Formula & Symmetry & Case & Functional & Remark & Classical electron-capture energy barrier from the crossing of the configuration-coordinate curves, initial charge +1 [eV] \\
\hline
diamond cubic elemental silicon & Fd$\bar{3}$m & copper interstitial, M$_{tot}$ = 0 μ_B at q = +1, M$_{tot}$ = 1 μ_B at q = 0 & DD-r2SCAN & from an extrapolated curve; such barriers missed their lab check, and real ones can be far lower & 1.41 \\